Calculated properties

Crystal	Case	Functional	Remark	Bond length Mo-H [Å]	Bond length Mo-O [Å]	Shortest bond length Mo-Mo [Å]	Longest bond length Mo-Mo [Å]	Bond length Mo-S (to the adsorbate) [Å]
half-monolayer (2×1) phase of O in triply coordinated sites on Mo(110)	surface Mo atom (bonded to H, O and 10 Mo, and to S of the adsorbate; 1.1 Å below the adsorbate-free surface's top heavy atom) beside reacted H2S (split into SH (on Mo) and H (on Mo)), coverage 0.89 per nm²	r2SCAN+rVV10	other products may be lower	1.86	2.11	2.65	3.24	2.50